Computed values

Sr3FeN3 [Cmcm] was studied in r²SCAN, where its atomic volume equals 18.0 Å³/atom.
Within r²SCAN, alpha-NaFeO2-type SrHfN2 is found to have a Hf 5d electron count per atom (filled states) of 2.0, a band center ε_5d − E_VBM of occupied Hf states of -2.77 eV, a N 2p electron count per atom (filled states) of 4.4 and a band center ε_2p − E_VBM of occupied N states of -2.17 eV.